{"compound": "RbSrRhF₆", "space_group": "P312", "method": "DFT (LDA)", "formation energy [eV per atom]": -2.76}
{"compound": "SnAs4Se7", "space_group": "P-3m1", "method": "rVV10", "cell volume per atom [Å^3/atom]": 24.8}
{"compound": "SnMoS₄", "space_group": "Cm", "system": "at the lattice parameters of SnMoSe₄", "method": "rVV10", "remark": "without LO-TO splitting", "highest-frequency Γ mode without LO–TO splitting [1/cm]": 341}
{"compound": "BaLaAu₂Sn₂", "space_group": "P3̄m1", "method": "hybrid DFT (HSE06)", "remark": "doubtful: it includes the strain energy of another functional's geometry", "formation energy [eV per atom]": -0.84}